Computed values

| compound | symmetry | case | theory | remark | specific surface energy [J/m^2] |
|---|---|---|---|---|---|
| GaMgPd2 | Fm-3m, #225 | (110) surface, 6.5 Å film | r2SCAN+rVV10 | doubtful: it includes the strain energy of another functional's geometry | 1.34 |
| O4VW | Pbcn, #60 | (010) surface, 5.5 Å film | MACE-MPA-0 (machine-learned potential) | not the ground state | 1.14 |